Simulation summary

Compound	Space group	System	Theory	Remark	Result
monoclinic GeSi2N4	P2_1/m, #11	Ga-on-Si substitution (GaSi) (site 2 of 2), 12.5% Ga-doped	DFT (r2SCAN)	-	total spin moment ms of the cell 0.976 Bohr magnetons; largest atomic spin magnetic moment 0.327 Bohr magnetons
Ba2NbIrO6	Fm-3m	K substituting for Ba, 1 in 8	DFT (LDA)	doubtful	total spin moment ms of the cell 0.088 Bohr magnetons; largest atomic spin magnetic moment 0.013 Bohr magnetons
rhombohedral Cu2Cr3SbSe8	R-3m, #166	neutral Cu vacancy (VCu), 28 atoms/cell	hybrid DFT (HSE06)	-	total spin moment ms of the cell 17.07 Bohr magnetons; largest atomic spin magnetic moment 3.126 Bohr magnetons
sodalite-type Ca4Al6O13	-	P-on-O substitution (PO) (3-fold site), 1 out of 26	SCAN+rVV10	-	total spin moment ms of the cell 1 Bohr magnetons; largest atomic spin magnetic moment 0.359 Bohr magnetons
monoclinic BaSr2ZnF8	P2/m, #10	neutral F vacancy (VF) (3-fold site), 36 atoms/cell	DFT (r2SCAN)	-	total spin moment ms of the cell 1 Bohr magnetons; largest atomic spin magnetic moment 0.162 Bohr magnetons
CaMoSiO5	C2/c	In substituting for Si, 1 in 4	r²SCAN+D3(BJ)-ATM	-	total spin moment ms of the cell 7 Bohr magnetons; largest atomic spin magnetic moment 1.153 Bohr magnetons
Mg2MnO3	C2/m	Ca substituting for Mg, 1 in 8	DFT-PBEsol	-	total spin moment ms of the cell 0.000 Bohr magnetons; largest atomic spin magnetic moment 4.227 Bohr magnetons
monoclinic Ba3WO6	P2_1/c, #14	N-on-O substitution (NO) (site 1 of 3), 4.17% N-doped	DFT (r2SCAN)	-	total spin moment ms of the cell 1 Bohr magnetons; largest atomic spin magnetic moment 0.668 Bohr magnetons
orthorhombic CsGdCdSe3	Cmcm, #63	neutral Cd vacancy (VCd), 36 atoms/cell	MS0	-	total spin moment ms of the cell 40 Bohr magnetons; largest atomic spin magnetic moment 6.847 Bohr magnetons
tetragonal CoAl2S4	I4_1/amd, #141	Hg-on-Al substitution (HgAl), 1 out of 8	PBEsol+SOC	not the ground state; doubtful: the moment doesn't fit the electron count, so bands are partly filled on this k-mesh	total spin moment ms of the cell 11.4 Bohr magnetons; largest atomic spin magnetic moment 2.184 Bohr magnetons; largest absolute orbital contribution to an atom's magnetic moment 0.173 Bohr magnetons
W2Mo3S2Se8	-	Al-on-Mo substitution (AlMo) (site 3 of 3) in a sheet, 1 out of 6	DFT-PBEsol	doubtful	total spin moment ms of the cell 1 Bohr magnetons
Cd2SnO4	Pbam	Re substituting for Sn, 1 in 4	DFT-PBEsol	doubtful: the moment doesn't fit the electron count, so bands are partly filled on this k-mesh	total spin moment ms of the cell 2.5 Bohr magnetons; largest atomic spin magnetic moment 1.265 Bohr magnetons
tetragonal K4Ru2OCl10	I4/mmm, #139	Te-on-Cl substitution (TeCl) (1-fold site), 1 out of 20	r²SCAN+D3(BJ)-ATM	-	total spin moment ms of the cell 1 Bohr magnetons; largest atomic spin magnetic moment 0.918 Bohr magnetons
monoclinic Sr5S4Se	C2/m, #12	As-on-S substitution (AsS) (site 2 of 2), 1 out of 12	DFT (r2SCAN)	-	total spin moment ms of the cell 1 Bohr magnetons
rhombohedral Ba3NiO4	R-3c, #167	N-on-O substitution (NO) (next to 6 Ba), 1 out of 16	DFT-PBEsol	-	total spin moment ms of the cell 9 Bohr magnetons; largest atomic spin magnetic moment 1.249 Bohr magnetons
monoclinic YScNb2O8	C2, #5	Cl-on-O substitution (ClO) (site 4 of 4), 1 out of 16	DFT (r2SCAN)	-	total spin moment ms of the cell 1 Bohr magnetons; largest atomic spin magnetic moment 0.691 Bohr magnetons